Compound  System  Functional  Remark  Quadrupole coupling C_Q of ²H [MHz]  Field-gradient asymmetry η
amorphous In-Ga-Zn oxide (In:Ga:Zn = 2:1:1)  H atom (neighbours Ga at 1.64 Å (which has 3 O), In at 2.08 Å (5 O), Zn at 2.25 Å (4 O); nearest O at 2.58 and 2.63 Å) at an O vacancy holding one H (charge +1; as H on metal; the missing O was bonded to 1 In, 1 Ga and 1 Zn; nearest metals Ga at 1.7 Å, Zn at 2.1 Å, In at 2.1 Å, In at 3.6 Å and In at 3.8 Å)  HSE06 on r²SCAN geometries  such values missed their lab check, which had only other elements; a learned potential made the glass  0.072  0.27
a-InGaZnO$_4$ (cooling rate 270 K/ps)  H atom (of a hydroxyl; nearest O at 0.978 and 2.33 Å; its O has Ga at 1.97 Å (which has 5 O), In at 2.22 Å (6 O), In at 2.48 Å (6 O)) at an O vacancy holding two H (charge +2; as one H on metal and a hydroxyl; the missing O was bonded to 2 In and 2 Zn; nearest metals Zn at 1.7 Å, Zn at 1.9 Å, In at 2.9 Å, In at 3.4 Å and Ga at 3.5 Å)  DFT (r2SCAN)  such values missed their lab check, which had only other elements; a learned potential made the glass; includes a lasting rearrangement of the glass  0.263  0.03
amorphous In-Zn oxide (In:Zn = 1:1)  H atom (of a hydroxyl; nearest O at 0.997 and 1.60 Å; its O has Zn at 2.01 Å (which has 4 O), In at 2.15 Å (5 O), In at 2.23 Å (7 O)) at interstitial H (charge -1; as a hydroxyl; nearest metals Zn at 2.4 Å, Zn at 2.5 Å, In at 2.5 Å, In at 2.6 Å and In at 2.7 Å)  DFT (r2SCAN)  such values missed their lab check, which had only other elements; a learned potential made the glass; it may ionize in a larger cell; metals trap two of the electrons, and in HSE06 such forms are almost never as stable as charge +1; includes a lasting rearrangement of the glass  0.190  0.04
amorphous In-Ga mixed oxide with a molar In-to-Ga ratio of 3:1  H atom (neighbours In at 2.00 Å (which has 6 O), In at 2.04 Å (5 O), In at 2.17 Å (5 O); nearest O at 2.66 and 2.72 Å) at an O vacancy holding one H (charge +1; as H on metal; the missing O was bonded to 3 In; nearest metals In at 2.0 Å, In at 2.1 Å, In at 2.2 Å, In at 3.7 Å and In at 3.7 Å)  DFT (r2SCAN)  such values missed their lab check, which had only other elements; a learned potential made the glass  -0.033  0.43
In-Ga-Zn oxide (amorphous, 1:1:2 metal atomic ratio)  H atom (neighbours In at 1.72 Å (which has 4 O); nearest O at 2.52 and 2.66 Å) at an O vacancy holding one H (charge +1; as H on metal; the missing O was bonded to 2 In and 2 Zn; nearest metals In at 1.9 Å, Zn at 2.5 Å, In at 2.6 Å, Zn at 3.0 Å and Zn at 3.4 Å)  LAK on r²SCAN geometries  such values missed their lab check, which had only other elements; a learned potential made the glass  0.063  0.07
In-Ga-Zn oxide (amorphous, 4:1:1 metal atomic ratio)  H atom (of a hydroxyl; nearest O at 0.972 and 2.37 Å; its O has In at 2.24 Å (which has 6 O), In at 2.25 Å (6 O), In at 2.46 Å (5 O)) at an O vacancy holding two H (charge +2; as one H on metal and a hydroxyl; the missing O was bonded to 4 In; nearest metals In at 2.1 Å, In at 2.2 Å, In at 2.3 Å, In at 2.7 Å and In at 3.6 Å)  LAK on r²SCAN geometries  such values missed their lab check, which had only other elements; a learned potential made the glass; includes a lasting rearrangement of the glass  0.284  0.02
amorphous In-Ga-Zn oxide (In:Ga:Zn = 10:1:1)  H atom (of a hydroxyl; nearest O at 0.970 and 1.91 Å; its O has In at 2.08 Å (which has 5 O), In at 2.13 Å (6 O)) at interstitial H (charge +1; as a hydroxyl; nearest metals In at 2.5 Å, In at 2.7 Å, Ga at 2.7 Å, In at 2.8 Å and In at 2.9 Å)  HSE06 on r²SCAN geometries  such values missed their lab check, which had only other elements; a learned potential made the glass; includes a lasting rearrangement of the glass  0.281  0.01
amorphous In-Ga-Zn oxide (In:Ga:Zn = 1:3:2)  H atom (neighbours Ga at 1.83 Å (which has 4 O), In at 1.88 Å (4 O); nearest O at 2.47 and 2.67 Å) at an O vacancy holding one H (charge -1; as H on metal; the missing O was bonded to 2 In and 1 Ga; nearest metals Ga at 1.8 Å, In at 1.8 Å, In at 2.0 Å, Ga at 3.2 Å and Ga at 3.2 Å)  HSE06 on r²SCAN geometries  such values missed their lab check, which had only other elements; a learned potential made the glass; it may ionize in a larger cell; metals trap two of the electrons, and in HSE06 such forms are almost never as stable as charge +1  0.038  0.89
amorphous Ga$_2$O$_3$ (a-Ga$_2$O$_3$)  H atom (of a hydroxyl; nearest O at 0.981 and 1.85 Å; its O has Ga at 1.92 Å (which has 4 O), Ga at 2.06 Å (5 O)) at interstitial H (charge -1; as a hydroxyl; nearest metals Ga at 2.4 Å, Ga at 2.5 Å, Ga at 2.5 Å, Ga at 2.6 Å and Ga at 2.9 Å)  HSE06 on r²SCAN geometries  such values missed their lab check, which had only other elements; a learned potential made the glass; metals trap two of the electrons, and in HSE06 such forms are almost never as stable as charge +1  0.242  0.05
amorphous In-Ga mixed oxide with a molar In-to-Ga ratio of 1:1  H atom (neighbours In at 1.95 Å (which has 6 O), In at 2.13 Å (5 O); nearest O at 2.51 and 2.93 Å) at an O vacancy holding two H (charge 0; as two H on metals; the missing O was bonded to 1 In and 2 Ga; nearest metals Ga at 1.9 Å, Ga at 2.0 Å, In at 2.2 Å, In at 3.2 Å and Ga at 3.2 Å)  LAK on r²SCAN geometries  such values missed their lab check, which had only other elements; a learned potential made the glass  0.029  0.80
In-Ga-Zn oxide (amorphous, 4:2:3 metal atomic ratio)  H atom (of a hydroxyl; nearest O at 0.989 and 1.73 Å; its O has Zn at 2.10 Å (which has 4 O), In at 2.16 Å (6 O), In at 2.25 Å (6 O)) at interstitial H (charge +1; as a hydroxyl; nearest metals Zn at 2.4 Å, Zn at 2.5 Å, Ga at 2.6 Å, In at 2.7 Å and In at 2.8 Å)  HSE06 on r²SCAN geometries  such values missed their lab check, which had only other elements; a learned potential made the glass  0.216  0.04
In-Ga-Zn oxide (amorphous, 1:1:4 metal atomic ratio)  H atom (of a hydroxyl; nearest O at 0.985 and 1.71 Å; its O has Zn at 1.98 Å (which has 4 O), In at 2.06 Å (5 O)) at interstitial H (charge +1; as a hydroxyl; nearest metals Zn at 2.3 Å, Ga at 2.5 Å, Zn at 2.5 Å, In at 2.6 Å and Zn at 2.9 Å)  LAK on r²SCAN geometries  such values missed their lab check, which had only other elements; a learned potential made the glass; includes a lasting rearrangement of the glass  0.223  0.07
amorphous In$_2$O$_3$ (a-In$_2$O$_3$)  H atom (of a hydroxyl; nearest O at 1.001 and 1.64 Å; its O has In at 2.18 Å (which has 5 O), In at 2.19 Å (5 O), In at 2.29 Å (7 O)) at interstitial H (charge +1; as a hydroxyl; nearest metals In at 2.5 Å, In at 2.5 Å, In at 2.7 Å, In at 2.8 Å and In at 2.9 Å)  HSE06 on r²SCAN geometries  such values missed their lab check, which had only other elements; a learned potential made the glass  0.185  0.06
In-Ga-Zn oxide (amorphous, 5:1:6 metal atomic ratio)  H atom (neighbours In at 1.80 Å (which has 4 O), Zn at 1.90 Å (4 O); nearest O at 2.42 and 2.49 Å) at an O vacancy holding one H (charge +1; as H on metal; the missing O was bonded to 2 In and 2 Zn; nearest metals Zn at 2.0 Å, In at 2.3 Å, Zn at 2.4 Å, In at 2.5 Å and Zn at 2.9 Å)  DFT (r2SCAN)  such values missed their lab check, which had only other elements; a learned potential made the glass  0.045  0.52
In-Ga-Zn oxide (amorphous, 3:1:1 metal atomic ratio)  H atom (neighbours Zn at 1.68 Å (which has 3 O), In at 1.94 Å (5 O); nearest O at 2.19 and 2.50 Å) at interstitial H (charge -1; as H on metal; nearest metals Zn at 1.7 Å, In at 1.9 Å, Zn at 2.5 Å, Ga at 3.0 Å and In at 3.1 Å)  DFT (r2SCAN)  such values missed their lab check, which had only other elements; a learned potential made the glass; usually not the lowest form at this charge; the sign means little, as η is near 1  0.036  0.99
amorphous Ga-Zn oxide (Ga:Zn = 1:1)  H atom (neighbours Zn at 1.61 Å (which has 3 O), Ga at 2.03 Å (4 O); nearest O at 2.52 and 2.59 Å) at an O vacancy holding one H (charge +1; as H on metal; the missing O was bonded to 2 Ga and 1 Zn; nearest metals Zn at 1.9 Å, Ga at 2.1 Å, Ga at 2.2 Å, Ga at 3.2 Å and Zn at 3.2 Å)  HSE06 on r²SCAN geometries  such values missed their lab check, which had only other elements; a learned potential made the glass  0.070  0.03
In-Ga-Zn oxide (amorphous, 5:1:3 metal atomic ratio)  H atom (of a hydroxyl; nearest O at 0.984 and 1.91 Å; its O has In at 2.18 Å (which has 6 O), In at 2.19 Å (6 O), In at 2.27 Å (5 O)) at interstitial H (charge +1; as a hydroxyl; nearest metals In at 2.3 Å, In at 2.5 Å, In at 2.6 Å, Ga at 2.6 Å and In at 3.2 Å)  DFT (r2SCAN)  such values missed their lab check, which had only other elements; a learned potential made the glass  0.239  0.05
In-Ga-Zn oxide (amorphous, 3:1:2 metal atomic ratio)  H atom (of a hydroxyl; nearest O at 0.966 and 2.52 Å; its O has In at 2.21 Å (which has 5 O), In at 2.26 Å (6 O), In at 2.37 Å (6 O)) at interstitial H (charge +1; as a hydroxyl; nearest metals Ga at 2.7 Å, In at 2.8 Å, In at 2.8 Å, In at 2.8 Å and Zn at 2.9 Å)  DFT (r2SCAN)  such values missed their lab check, which had only other elements; a learned potential made the glass; includes a lasting rearrangement of the glass  0.305  0.01